Simulation summary

According to r2SCAN on r2SCAN+rVV10 geometries, a surface W atom (bonded to 10 W, and to Mo of the adsorbate; level with the adsorbate-free surface's top heavy atom) beside reacted Mo(NtBu)2(NMe2)2 (split into C10H24MoN3 (on W) and C2H6N (on W)) on clean W(110) surface (adsorption density 0.67 nm⁻²) (remark: other products may be lower) has an atoms-in-molecules (AIM) charge on W in the ground state of 0.00 e and a Bader charge of W with the core hole (hole charge included) of -0.62 e.